Calculated properties

| formula | space group | method | remark | energy relative to the R-3c structure [meV/atom] |
|---|---|---|---|---|
| Al2O3 | R-3 | MACE-MPA-0 (machine-learned potential) | - | 62.59 |
| ferroelectric LiNbO3 | - | RPBE | doubtful: it includes the strain energy of another functional's geometry | -27.12 |
| CuNbO3 | R3c | PBE+D2 | doubtful: it includes the strain energy of another functional's geometry | 0.42 |